Calculated properties

TiO<sub>2</sub> (anatase, 16 f.u.) with Y on 1 of the Ti sites and F on 1 of the O sites, lowest-energy ordering sampled, stress-free Pm structure / r²SCAN+rVV10 (remark: not checked against measurements) / lattice constant along the shortest axis: 3.779 Å / intermediate unit-cell length: 3.802 Å / lattice constant along the longest crystallographic axis: 9.767 Å / volume per f.u.: 35.08 Å3 / max. displacement from ideal site: 0.62 Å
anatase polymorph of TiO<sub>2</sub> doped substitutionally with 1 Al (for Ti) and interstitially with 1 Li per 8 formula units, lowest-energy config. found, stress σ = 0, s.g. P222 / r²SCAN+rVV10 (remark: not checked against measurements) / lattice constant along the shortest axis: 3.788 Å / intermediate unit-cell length: 3.788 Å / lattice constant along the longest crystallographic axis: 9.388 Å / volume per f.u.: 33.67 Å3 / max. displacement from ideal site: 0.07 Å
α-PbO<sub>2</sub>-type (TiO<sub>2</sub>)_8 cell with 1 Ti → Zr, C2 symmetry, relaxed to zero stress / r²SCAN+rVV10 (remark: not checked against measurements; the α-PbO2-type cell's phonons weren't tested) / lattice constant along the shortest axis: 4.603 Å / intermediate unit-cell length: 4.920 Å / lattice constant along the longest crystallographic axis: 5.519 Å / volume per f.u.: 31.25 Å3 / max. displacement from ideal site: 0.19 Å
α-PbO2-type TiO2 with 1 Gd for Ti and 1 F for O in 8 formula units, lowest arrangement found, stress-free, space group P1 / r²SCAN+rVV10 (remark: not checked against measurements; the α-PbO2-type cell is partly reconstructed; the α-PbO2-type cell's phonons weren't tested) / lattice constant along the shortest axis: 4.674 Å / intermediate unit-cell length: 4.955 Å / lattice constant along the longest crystallographic axis: 5.553 Å / volume per f.u.: 32.13 Å3 / max. displacement from ideal site: 0.39 Å
TiO<sub>2</sub> (anatase, 8 f.u.) with Ta on 2 of the Ti sites and N on 2 of the O sites, lowest-energy config. found, stress σ = 0, s.g. P2221 / r²SCAN+rVV10 (remark: not checked against measurements) / lattice constant along the shortest axis: 3.816 Å / intermediate unit-cell length: 3.816 Å / lattice constant along the longest crystallographic axis: 9.688 Å / volume per f.u.: 35.28 Å3 / max. displacement from ideal site: 0.12 Å
anatase-type TiO<sub>2</sub> with Ti-site co-doping by 2 Sc and 2 Sb per 8 formula units, lowest-energy config. found, stress σ = 0, s.g. P2221 / r²SCAN+rVV10 (remark: not checked against measurements) / lattice constant along the shortest axis: 3.846 Å / intermediate unit-cell length: 3.846 Å / lattice constant along the longest crystallographic axis: 9.943 Å / volume per f.u.: 36.76 Å3 / max. displacement from ideal site: 0.13 Å
brookite TiO2 with 2 Sc for Ti and 1 O vacancy in 16 formula units, lowest arrangement found, stress-free, space group P1 / r²SCAN+rVV10 (remark: not checked against measurements; the brookite cell's phonons weren't tested) / lattice constant along the shortest axis: 5.180 Å / intermediate unit-cell length: 5.499 Å / lattice constant along the longest crystallographic axis: 9.282 Å / volume per f.u.: 33.05 Å3 / max. displacement from ideal site: 0.39 Å
B-doped anatase TiO<sub>2</sub> with 2 B substituting for Ti and 1 oxygen vacancy per 8 formula units, lowest-energy config. found, stress σ = 0, s.g. P1 / r²SCAN+rVV10 (remark: not checked against measurements; the anatase cell is probably only metastable) / lattice constant along the shortest axis: 3.710 Å / intermediate unit-cell length: 3.823 Å / lattice constant along the longest crystallographic axis: 9.439 Å / volume per f.u.: 33.43 Å3 / max. displacement from ideal site: 1.20 Å
In/W-substituted TiO<sub>2</sub> with the α-PbO<sub>2</sub> crystal structure (2 Ti-site In and 1 Ti-site W per 8 f.u.), lowest-energy config. found, stress σ = 0, s.g. P1 / r²SCAN+rVV10 (remark: not checked against measurements; the α-PbO2-type cell's phonons weren't tested) / lattice constant along the shortest axis: 4.639 Å / intermediate unit-cell length: 5.000 Å / lattice constant along the longest crystallographic axis: 5.647 Å / volume per f.u.: 32.73 Å3 / max. displacement from ideal site: 0.24 Å
brookite TiO2 with 2 Bi for Ti and 1 O vacancy in 16 formula units, lowest arrangement found, stress-free, space group P1 / r²SCAN+rVV10 (remark: not checked against measurements; the brookite cell's phonons weren't tested) / lattice constant along the shortest axis: 5.202 Å / intermediate unit-cell length: 5.500 Å / lattice constant along the longest crystallographic axis: 9.300 Å / volume per f.u.: 33.25 Å3 / max. displacement from ideal site: 0.41 Å
anatase polymorph of TiO<sub>2</sub> doped substitutionally with 1 Er (for Ti) and interstitially with 1 H per 8 formula units, lowest-energy configuration found, relaxed to zero stress, space group Cm / r²SCAN+rVV10 (remark: not checked against measurements) / lattice constant along the shortest axis: 3.774 Å / intermediate unit-cell length: 3.815 Å / lattice constant along the longest crystallographic axis: 9.994 Å / volume per f.u.: 35.97 Å3 / max. displacement from ideal site: 0.75 Å
(Mg, F)-codoped TiO<sub>2</sub> in the α-PbO<sub>2</sub> structure (1 Mg_Ti + 2 F_O in 8 f.u.), lowest-energy config. found, stress σ = 0, s.g. C2 / r²SCAN+rVV10 (remark: not checked against measurements; the α-PbO2-type cell's phonons weren't tested) / lattice constant along the shortest axis: 4.534 Å / intermediate unit-cell length: 4.919 Å / lattice constant along the longest crystallographic axis: 5.518 Å / volume per f.u.: 30.77 Å3 / max. displacement from ideal site: 0.13 Å
anatase TiO2 with 1 B for Ti and 1 interstitial H in 8 formula units, lowest arrangement found, stress-free, space group P1 / r²SCAN+rVV10 (remark: not checked against measurements) / lattice constant along the shortest axis: 3.770 Å / intermediate unit-cell length: 3.780 Å / lattice constant along the longest crystallographic axis: 9.504 Å / volume per f.u.: 33.84 Å3 / max. displacement from ideal site: 1.12 Å
brookite TiO2 with 4 Hf for Ti in 8 formula units, one quasi-random cell, stress-free, space group P1 / r²SCAN+rVV10 (remark: not checked against measurements; the brookite cell's phonons weren't tested) / lattice constant along the shortest axis: 5.296 Å / intermediate unit-cell length: 5.582 Å / lattice constant along the longest crystallographic axis: 9.542 Å / volume per f.u.: 35.25 Å3 / max. displacement from ideal site: 0.22 Å
ilmenite phase of LaAlO<sub>3</sub>, space group R-3, zero stress / r²SCAN+rVV10 (remark: not checked against measurements; the ilmenite-type cell is probably only metastable; the ilmenite-type cell's phonons weren't tested) / lattice constant along the shortest axis: 5.286 Å / intermediate unit-cell length: 5.286 Å / lattice constant along the longest crystallographic axis: 15.291 Å / volume per f.u.: 61.68 Å3 / max. displacement from ideal site: 0.23 Å
4H phase of NdScO<sub>3</sub>, space group P31c, zero stress / r²SCAN+rVV10 (remark: not checked against measurements; the 4H hexagonal cell's phonons weren't tested) / lattice constant along the shortest axis: 5.681 Å / intermediate unit-cell length: 5.681 Å / lattice constant along the longest crystallographic axis: 9.954 Å / volume per f.u.: 69.55 Å3 / max. displacement from ideal site: 0.96 Å
TiO<sub>2</sub> (anatase, 8 f.u.) with Ta on 1 of the Ti sites and N on 1 of the O sites, lowest-energy configuration found, relaxed to zero stress, space group Cm / r²SCAN+rVV10 (remark: not checked against measurements) / lattice constant along the shortest axis: 3.779 Å / intermediate unit-cell length: 3.815 Å / lattice constant along the longest crystallographic axis: 9.612 Å / volume per f.u.: 34.64 Å3 / max. displacement from ideal site: 0.08 Å
4H phase of LaInO<sub>3</sub>, space group P31c, zero stress / r²SCAN+rVV10 (remark: not checked against measurements; the 4H hexagonal cell is probably only metastable; the 4H hexagonal cell's phonons weren't tested) / lattice constant along the shortest axis: 5.814 Å / intermediate unit-cell length: 5.814 Å / lattice constant along the longest crystallographic axis: 10.299 Å / volume per f.u.: 75.38 Å3 / max. displacement from ideal site: 1.00 Å
brookite TiO2 with 1 Al for Ti and 1 P for Ti in 8 formula units, lowest arrangement found, stress-free, space group P1 / r²SCAN+rVV10 (remark: not checked against measurements; the brookite cell is partly reconstructed; the brookite cell's phonons weren't tested) / lattice constant along the shortest axis: 5.182 Å / intermediate unit-cell length: 5.305 Å / lattice constant along the longest crystallographic axis: 9.061 Å / volume per f.u.: 31.07 Å3 / max. displacement from ideal site: 0.92 Å
Be-doped anatase TiO<sub>2</sub> (1 Be substituting for Ti and 1 interstitial Be per 8 formula units), lowest-energy config. found, stress σ = 0, s.g. P1 / r²SCAN+rVV10 (remark: not checked against measurements) / lattice constant along the shortest axis: 3.768 Å / intermediate unit-cell length: 3.799 Å / lattice constant along the longest crystallographic axis: 9.493 Å / volume per f.u.: 33.97 Å3 / max. displacement from ideal site: 0.83 Å
(Ca, F)-codoped TiO<sub>2</sub> in the α-PbO<sub>2</sub> structure (1 Ca_Ti + 2 F_O in 8 f.u.), lowest-energy config. found, stress σ = 0, s.g. P1 / r²SCAN+rVV10 (remark: not checked against measurements; the α-PbO2-type cell's phonons weren't tested) / lattice constant along the shortest axis: 4.648 Å / intermediate unit-cell length: 4.975 Å / lattice constant along the longest crystallographic axis: 5.591 Å / volume per f.u.: 32.32 Å3 / max. displacement from ideal site: 0.34 Å
anatase polymorph of TiO<sub>2</sub> doped substitutionally with 1 Ga (for Ti) and interstitially with 1 H per 16 formula units, lowest-energy config. found, stress σ = 0, s.g. P1 / r²SCAN+rVV10 (remark: not checked against measurements) / lattice constant along the shortest axis: 3.774 Å / intermediate unit-cell length: 3.780 Å / lattice constant along the longest crystallographic axis: 9.546 Å / volume per f.u.: 34.04 Å3 / max. displacement from ideal site: 0.38 Å
anatase polymorph of TiO<sub>2</sub> doped substitutionally with 1 In (for Ti) and interstitially with 1 H per 8 formula units, lowest-energy configuration found, relaxed to zero stress, space group Cm / r²SCAN+rVV10 (remark: not checked against measurements) / lattice constant along the shortest axis: 3.778 Å / intermediate unit-cell length: 3.836 Å / lattice constant along the longest crystallographic axis: 9.764 Å / volume per f.u.: 35.38 Å3 / max. displacement from ideal site: 0.47 Å
brookite TiO<sub>2</sub> with 3 Ti replaced by Ge in a cell of 8 formula units, single quasirandom supercell with P1 symmetry at zero stress / r²SCAN+rVV10 (remark: not checked against measurements; the brookite cell's phonons weren't tested) / lattice constant along the shortest axis: 5.104 Å / intermediate unit-cell length: 5.362 Å / lattice constant along the longest crystallographic axis: 9.025 Å / volume per f.u.: 30.87 Å3 / max. displacement from ideal site: 0.12 Å
brookite TiO<sub>2</sub> with 6 Ti replaced by Hf in a cell of 8 formula units, one quasi-random cell, stress-free, space group Pc / r²SCAN+rVV10 (remark: not checked against measurements; the brookite cell's phonons weren't tested) / lattice constant along the shortest axis: 5.410 Å / intermediate unit-cell length: 5.660 Å / lattice constant along the longest crystallographic axis: 9.681 Å / volume per f.u.: 37.05 Å3 / max. displacement from ideal site: 0.13 Å
brookite TiO2 with 4 Al for Ti and 4 Ta for Ti in 8 formula units, lowest arrangement found, stress-free, space group Pca21 / r²SCAN+rVV10 (remark: not checked against measurements; the brookite cell's phonons weren't tested) / lattice constant along the shortest axis: 5.117 Å / intermediate unit-cell length: 5.410 Å / lattice constant along the longest crystallographic axis: 9.136 Å / volume per f.u.: 31.61 Å3 / max. displacement from ideal site: 0.08 Å
Al-doped anatase TiO<sub>2</sub> with 2 Al substituting for Ti and 1 oxygen vacancy per 24 formula units, lowest-energy configuration found, relaxed to zero stress, space group P2/m / r²SCAN+rVV10 (remark: not checked against measurements) / lattice constant along the shortest axis: 3.741 Å / intermediate unit-cell length: 3.800 Å / lattice constant along the longest crystallographic axis: 9.575 Å / volume per f.u.: 34.03 Å3 / max. displacement from ideal site: 1.22 Å
TiO<sub>2</sub> (anatase, 8 f.u. cell, 2 Zr in place of Ti), one SQS supercell relaxed to zero stress, P-1 symmetry / r²SCAN+rVV10 (remark: not checked against measurements) / lattice constant along the shortest axis: 3.829 Å / intermediate unit-cell length: 3.831 Å / lattice constant along the longest crystallographic axis: 9.861 Å / volume per f.u.: 36.16 Å3 / max. displacement from ideal site: 0.16 Å
Ba-substituted TiO<sub>2</sub> in the brookite phase (1 Ba replacing Ti, 1 O vacancy, 8-f.u. cell), lowest-energy config. found, stress σ = 0, s.g. P1 / r²SCAN+rVV10 (remark: not checked against measurements; the brookite cell is probably only metastable; the brookite cell is partly reconstructed; the brookite cell's phonons weren't tested) / lattice constant along the shortest axis: 5.312 Å / intermediate unit-cell length: 5.527 Å / lattice constant along the longest crystallographic axis: 9.646 Å / volume per f.u.: 35.31 Å3 / max. displacement from ideal site: 1.01 Å
brookite TiO2 with 2 Al for Ti and 2 Ta for Ti in 8 formula units, lowest-energy config. found, stress σ = 0, s.g. P1 / r²SCAN+rVV10 (remark: not checked against measurements; the brookite cell's phonons weren't tested) / lattice constant along the shortest axis: 5.124 Å / intermediate unit-cell length: 5.426 Å / lattice constant along the longest crystallographic axis: 9.155 Å / volume per f.u.: 31.82 Å3 / max. displacement from ideal site: 0.15 Å
4H phase of LaErO<sub>3</sub>, P1 symmetry, relaxed to zero stress / r²SCAN+rVV10 (remark: not checked against measurements; the 4H hexagonal cell is probably only metastable; the 4H hexagonal cell is partly reconstructed; the 4H hexagonal cell's phonons weren't tested) / lattice constant along the shortest axis: 5.846 Å / intermediate unit-cell length: 6.121 Å / lattice constant along the longest crystallographic axis: 10.157 Å / volume per f.u.: 75.73 Å3 / max. displacement from ideal site: 1.59 Å
ilmenite phase of TbScO<sub>3</sub>, space group R-3, zero stress / r²SCAN+rVV10 (remark: not checked against measurements; the ilmenite-type cell's phonons weren't tested) / lattice constant along the shortest axis: 5.545 Å / intermediate unit-cell length: 5.545 Å / lattice constant along the longest crystallographic axis: 14.687 Å / volume per f.u.: 65.18 Å3 / max. displacement from ideal site: 0.13 Å